single gas-phase pair of neutral Y atoms, head-on impact, CM-frame energies, lowest electronic state obtained | scalar-relativistic MP2 (remark: not checked against measurements) | distance of closest approach (at 1 eV) 2.083 Å | distance of closest approach (at 3 eV) 1.949 Å | distance of closest approach (at 10 eV) 1.730 Å | distance of closest approach (at 30 eV) 1.473 Å | distance of closest approach (at 100 eV) 1.177 Å | distance of closest approach (at 300 eV) 0.910 Å
freestanding (111)-oriented ZrO2 thin film 5 cation layers thick, cut from the ferroelectric orthorhombic Pca2_1 phase, polar axis: c, cell: 1x2 (92 Å²), adsorbates: OH⁻ (positive face) and H⁺ (negative face), pairs per cell: 3 | one-shot HSE06 on r2SCAN+rVV10 orbitals and geometries (remark: not checked against measurements; sensitive to the arrangement of H; the k-mesh can miss a band edge) | ionisation energy (polarization's positive face) 7.12 eV | ionisation energy (polarization's negative face) 6.45 eV | electron affinity (polarization's positive face) 2.01 eV | electron affinity (polarization's negative face) 1.35 eV | calculated band gap (counting any surface states) 5.1 eV